DFT results

At the LDA+SOC level, Bi3Cu4Ge2Hf4SbSi2 (No. 42) (remark: doubtful: it includes the strain energy of another functional's geometry) shows an E_form of -0.17 eV atom⁻¹.

According to GGA-PBEsol, V9W (P21/m) has a cell volume per atom of 13.2 A^3/atom.